According to r2SCAN+rVV10, In4Ac in Imma has a current spin polarisation (positive for majority spin) of 0.00 %, an rms electron velocity at the Fermi level of 6.44 10⁵ m/s, a minimum plasma frequency over all directions of 3.81 eV, a ρ0λ of 19.7 10⁻¹⁶ Ω m², a resistivity–mean free path product along the most favorable axis of 16.8 10⁻¹⁶ Ω m² and a ρλ along the worst axis of 22.1 10⁻¹⁶ Ω m².
At the DFT (r2SCAN) level, TlMg3Li6 in P21/m shows a current spin polarisation (positive for majority spin) of 0.00 %, a minimum plasma frequency over all directions of 4.63 eV, a maximum directional plasma frequency ωp,max of 5.88 eV, a ρ0λ of 14.7 10⁻¹⁶ Ω m², a resistivity–mean free path product along the most favorable axis of 11.4 10⁻¹⁶ Ω m² and a ρλ along the worst axis of 18.6 10⁻¹⁶ Ω m².
According to DFT (r2SCAN), spinel Ir2CuS4 has a current spin polarisation (positive for majority spin) of 0.00 %, a minimum plasma frequency over all directions of 2.28 eV, a maximum directional plasma frequency ωp,max of 2.28 eV, a ρ0λ of 24.7 10⁻¹⁶ Ω m², a resistivity–mean free path product along the most favorable axis of 24.7 10⁻¹⁶ Ω m² and a ρλ along the worst axis of 24.7 10⁻¹⁶ Ω m².
At the DFT (r2SCAN) level, Pd5B3 in I4/mcm shows a current spin polarisation (positive for majority spin) of 0.00 %, a minimum plasma frequency over all directions of 3.21 eV, a maximum directional plasma frequency ωp,max of 3.54 eV, a ρ0λ of 16.4 10⁻¹⁶ Ω m², a resistivity–mean free path product along the most favorable axis of 15.6 10⁻¹⁶ Ω m² and a ρλ along the worst axis of 18.3 10⁻¹⁶ Ω m².
At the DFT (r2SCAN) level, Cu3GeS4 in I-42m shows a current spin polarisation (positive for majority spin) of 0.00 %, a minimum plasma frequency over all directions of 2.86 eV, a maximum directional plasma frequency ωp,max of 2.92 eV, a ρ0λ of 20.1 10⁻¹⁶ Ω m², a resistivity–mean free path product along the most favorable axis of 19.4 10⁻¹⁶ Ω m² and a ρλ along the worst axis of 21.6 10⁻¹⁶ Ω m².
At the DFT (r2SCAN) level, Li2Sr3Nb4O13 in I4/mmm shows a current spin polarisation (positive for majority spin) of 0.00 %, a minimum plasma frequency over all directions of 0.09 eV, a maximum directional plasma frequency ωp,max of 3.61 eV, a ρ0λ of 30.0 10⁻¹⁶ Ω m², a resistivity–mean free path product along the most favorable axis of 20.0 10⁻¹⁶ Ω m² and an rms electron velocity at the Fermi level of 5.12 10⁵ m/s.
According to r2SCAN+rVV10, Nb2LiB6 in P6/mmm has a current spin polarisation (positive for majority spin) of 0.00 %, an rms electron velocity at the Fermi level of 6.01 10⁵ m/s, a minimum plasma frequency over all directions of 3.98 eV, a ρ0λ of 14.1 10⁻¹⁶ Ω m², a resistivity–mean free path product along the most favorable axis of 12.7 10⁻¹⁶ Ω m² and a ρλ along the worst axis of 18.0 10⁻¹⁶ Ω m².
At the DFT (r2SCAN) level, Pt5Ge in C2/m shows a current spin polarisation (positive for majority spin) of 0.00 %, a minimum plasma frequency over all directions of 2.82 eV, a maximum directional plasma frequency ωp,max of 3.42 eV, a ρ0λ of 17.5 10⁻¹⁶ Ω m², a resistivity–mean free path product along the most favorable axis of 14.6 10⁻¹⁶ Ω m² and a ρλ along the worst axis of 20.6 10⁻¹⁶ Ω m².
According to DFT (r2SCAN), BeHf3N in Cmcm has a current spin polarisation (positive for majority spin) of 0.00 %, a minimum plasma frequency over all directions of 2.63 eV, a maximum directional plasma frequency ωp,max of 5.20 eV, a ρ0λ of 13.7 10⁻¹⁶ Ω m², a resistivity–mean free path product along the most favorable axis of 7.9 10⁻¹⁶ Ω m² and a ρλ along the worst axis of 25.4 10⁻¹⁶ Ω m².
At the DFT (r2SCAN) level, Y2Zn3 in Cmcm shows a current spin polarisation (positive for majority spin) of 12 %, a minimum plasma frequency over all directions of 2.66 eV, a maximum directional plasma frequency ωp,max of 4.91 eV, a ρ0λ of 14.8 10⁻¹⁶ Ω m², a resistivity–mean free path product along the most favorable axis of 9.9 10⁻¹⁶ Ω m² and a ρλ along the worst axis of 34.1 10⁻¹⁶ Ω m².
At the DFT (r2SCAN) level, V3Ti in P4/nmm shows a current spin polarisation (positive for majority spin) of 0.00 %, a minimum plasma frequency over all directions of 2.34 eV, a maximum directional plasma frequency ωp,max of 3.98 eV, a ρ0λ of 10.5 10⁻¹⁶ Ω m², a resistivity–mean free path product along the most favorable axis of 8.1 10⁻¹⁶ Ω m² and a ρλ along the worst axis of 25.2 10⁻¹⁶ Ω m².
According to DFT (r2SCAN), Cu4CsSe3 in P4/mmm has a current spin polarisation (positive for majority spin) of 0.00 %, a minimum plasma frequency over all directions of 0.89 eV, a maximum directional plasma frequency ωp,max of 2.49 eV, a ρ0λ of 33.4 10⁻¹⁶ Ω m², a resistivity–mean free path product along the most favorable axis of 24.3 10⁻¹⁶ Ω m² and a ρλ along the worst axis of 131.2 10⁻¹⁶ Ω m².
At the r2SCAN+rVV10 level, InSbSe4 in P2/m shows a current spin polarisation (positive for majority spin) of 0.00 %, an rms electron velocity at the Fermi level of 2.75 10⁵ m/s, a minimum plasma frequency over all directions of 0.73 eV, a ρ0λ of 186.0 10⁻¹⁶ Ω m², a resistivity–mean free path product along the most favorable axis of 122.6 10⁻¹⁶ Ω m² and a ρλ along the worst axis of 285.2 10⁻¹⁶ Ω m².
According to DFT (r2SCAN), Nb4Ni3 in P6/mmm has a current spin polarisation (positive for majority spin) of 0.00 %, a minimum plasma frequency over all directions of 3.32 eV, a maximum directional plasma frequency ωp,max of 6.02 eV, a ρ0λ of 10.7 10⁻¹⁶ Ω m², a resistivity–mean free path product along the most favorable axis of 6.6 10⁻¹⁶ Ω m² and a ρλ along the worst axis of 15.6 10⁻¹⁶ Ω m².
At the DFT (r2SCAN) level, Y3As2Se in Immm shows a current spin polarisation (positive for majority spin) of 0.00 %, a minimum plasma frequency over all directions of 3.97 eV, a maximum directional plasma frequency ωp,max of 4.39 eV, a ρ0λ of 22.8 10⁻¹⁶ Ω m², a resistivity–mean free path product along the most favorable axis of 21.4 10⁻¹⁶ Ω m² and a ρλ along the worst axis of 25.2 10⁻¹⁶ Ω m².
At the DFT (r2SCAN) level, Cu2Sc2P3 in R-3m shows a current spin polarisation (positive for majority spin) of 0.00 %, a minimum plasma frequency over all directions of 2.21 eV, a maximum directional plasma frequency ωp,max of 3.59 eV, a ρ0λ of 22.5 10⁻¹⁶ Ω m², a resistivity–mean free path product along the most favorable axis of 18.9 10⁻¹⁶ Ω m² and a ρλ along the worst axis of 36.9 10⁻¹⁶ Ω m².
At the DFT (r2SCAN) level, GaIrSr2 in R3m shows a current spin polarisation (positive for majority spin) of 0.00 %, a minimum plasma frequency over all directions of 2.72 eV, a maximum directional plasma frequency ωp,max of 3.60 eV, a ρ0λ of 22.6 10⁻¹⁶ Ω m², a resistivity–mean free path product along the most favorable axis of 20.3 10⁻¹⁶ Ω m² and a ρλ along the worst axis of 29.0 10⁻¹⁶ Ω m².
According to DFT (r2SCAN), YRh2Si in Fm-3m has a current spin polarisation (positive for majority spin) of 53 %, a minimum plasma frequency over all directions of 4.17 eV, a maximum directional plasma frequency ωp,max of 4.17 eV, a ρ0λ of 13.9 10⁻¹⁶ Ω m², a resistivity–mean free path product along the most favorable axis of 13.9 10⁻¹⁶ Ω m² and a ρλ along the worst axis of 13.9 10⁻¹⁶ Ω m².
At the DFT (r2SCAN) level, Sr3As4O12 in Im-3m shows a current spin polarisation (positive for majority spin) of 0.00 %, a minimum plasma frequency over all directions of 3.63 eV, a maximum directional plasma frequency ωp,max of 3.63 eV, a ρ0λ of 36.0 10⁻¹⁶ Ω m², a resistivity–mean free path product along the most favorable axis of 36.0 10⁻¹⁶ Ω m² and a ρλ along the worst axis of 36.0 10⁻¹⁶ Ω m².
At the DFT (r2SCAN) level, SnPtSr in Pnma shows a current spin polarisation (positive for majority spin) of 0.00 %, a minimum plasma frequency over all directions of 2.84 eV, a maximum directional plasma frequency ωp,max of 3.85 eV, a ρ0λ of 24.0 10⁻¹⁶ Ω m², a resistivity–mean free path product along the most favorable axis of 19.7 10⁻¹⁶ Ω m² and a ρλ along the worst axis of 32.7 10⁻¹⁶ Ω m².
At the DFT (r2SCAN) level, Y3Te2S2 in C2/m shows a current spin polarisation (positive for majority spin) of 0.00 %, a minimum plasma frequency over all directions of 2.19 eV, a maximum directional plasma frequency ωp,max of 3.69 eV, a ρ0λ of 36.7 10⁻¹⁶ Ω m², a resistivity–mean free path product along the most favorable axis of 22.8 10⁻¹⁶ Ω m² and a ρλ along the worst axis of 60.0 10⁻¹⁶ Ω m².
At the r2SCAN+rVV10 level, SnTlY in I41/amd shows a current spin polarisation (positive for majority spin) of 0.00 %, an rms electron velocity at the Fermi level of 6.37 10⁵ m/s, a minimum plasma frequency over all directions of 3.34 eV, a ρ0λ of 20.7 10⁻¹⁶ Ω m², a resistivity–mean free path product along the most favorable axis of 17.7 10⁻¹⁶ Ω m² and a ρλ along the worst axis of 31.7 10⁻¹⁶ Ω m².
At the r2SCAN+rVV10 level, CdBa in Cmcm shows a current spin polarisation (positive for majority spin) of 0.00 %, an rms electron velocity at the Fermi level of 3.76 10⁵ m/s, a minimum plasma frequency over all directions of 2.26 eV, a ρ0λ of 25.1 10⁻¹⁶ Ω m², a resistivity–mean free path product along the most favorable axis of 21.4 10⁻¹⁶ Ω m² and a ρλ along the worst axis of 36.1 10⁻¹⁶ Ω m².
According to DFT (r2SCAN), Cs2In7Sb in P-4m2 has a current spin polarisation (positive for majority spin) of 0.00 %, a minimum plasma frequency over all directions of 1.47 eV, a maximum directional plasma frequency ωp,max of 4.21 eV, a ρ0λ of 27.3 10⁻¹⁶ Ω m², a resistivity–mean free path product along the most favorable axis of 19.5 10⁻¹⁶ Ω m² and a ρλ along the worst axis of 129.6 10⁻¹⁶ Ω m².
At the DFT (r2SCAN) level, MoSc in Pm-3m shows a current spin polarisation (positive for majority spin) of 0.00 %, a minimum plasma frequency over all directions of 5.93 eV, a maximum directional plasma frequency ωp,max of 5.93 eV, a ρ0λ of 6.5 10⁻¹⁶ Ω m², a resistivity–mean free path product along the most favorable axis of 6.5 10⁻¹⁶ Ω m² and a ρλ along the worst axis of 6.5 10⁻¹⁶ Ω m².
According to DFT (r2SCAN), Pt2AuZn4 in R-3m has a current spin polarisation (positive for majority spin) of 0.00 %, a minimum plasma frequency over all directions of 5.79 eV, a maximum directional plasma frequency ωp,max of 6.88 eV, a ρ0λ of 10.8 10⁻¹⁶ Ω m², a resistivity–mean free path product along the most favorable axis of 9.9 10⁻¹⁶ Ω m² and a ρλ along the worst axis of 13.0 10⁻¹⁶ Ω m².
According to r2SCAN+rVV10, Bi2Zr in Pnnm has a current spin polarisation (positive for majority spin) of 0.00 %, an rms electron velocity at the Fermi level of 3.44 10⁵ m/s, a minimum plasma frequency over all directions of 1.22 eV, a ρ0λ of 79.9 10⁻¹⁶ Ω m², a resistivity–mean free path product along the most favorable axis of 60.6 10⁻¹⁶ Ω m² and a ρλ along the worst axis of 130.9 10⁻¹⁶ Ω m².
At the r2SCAN+rVV10 level, Sc3Te2S2 in C2/m shows a current spin polarisation (positive for majority spin) of 0.00 %, an rms electron velocity at the Fermi level of 5.05 10⁵ m/s, a minimum plasma frequency over all directions of 2.26 eV, a ρ0λ of 31.0 10⁻¹⁶ Ω m², a resistivity–mean free path product along the most favorable axis of 19.7 10⁻¹⁶ Ω m² and a ρλ along the worst axis of 48.6 10⁻¹⁶ Ω m².
At the DFT (r2SCAN) level, TiS in P-6m2 shows a current spin polarisation (positive for majority spin) of 0.00 %, a minimum plasma frequency over all directions of 1.27 eV, a maximum directional plasma frequency ωp,max of 1.41 eV, a ρ0λ of 86.1 10⁻¹⁶ Ω m², a resistivity–mean free path product along the most favorable axis of 81.0 10⁻¹⁶ Ω m² and a ρλ along the worst axis of 88.9 10⁻¹⁶ Ω m².
At the DFT (r2SCAN) level, CrRu3 in P63/mmc shows a current spin polarisation (positive for majority spin) of 21 %, a minimum plasma frequency over all directions of 4.64 eV, a maximum directional plasma frequency ωp,max of 5.70 eV, a ρ0λ of 9.3 10⁻¹⁶ Ω m², a resistivity–mean free path product along the most favorable axis of 6.9 10⁻¹⁶ Ω m² and a ρλ along the worst axis of 11.4 10⁻¹⁶ Ω m².
At the DFT (r2SCAN) level, Al4Zr2C5 in R-3m shows a current spin polarisation (positive for majority spin) of 0.00 %, a minimum plasma frequency over all directions of 1.07 eV, a maximum directional plasma frequency ωp,max of 2.74 eV, a ρ0λ of 40.2 10⁻¹⁶ Ω m², a resistivity–mean free path product along the most favorable axis of 30.3 10⁻¹⁶ Ω m² and a ρλ along the worst axis of 116.8 10⁻¹⁶ Ω m².
According to r2SCAN+rVV10, AsTe in Fm-3m has a current spin polarisation (positive for majority spin) of 0.00 %, an rms electron velocity at the Fermi level of 16.50 10⁵ m/s, a minimum plasma frequency over all directions of 11.47 eV, a ρ0λ of 6.2 10⁻¹⁶ Ω m², a resistivity–mean free path product along the most favorable axis of 6.2 10⁻¹⁶ Ω m² and a ρλ along the worst axis of 6.2 10⁻¹⁶ Ω m².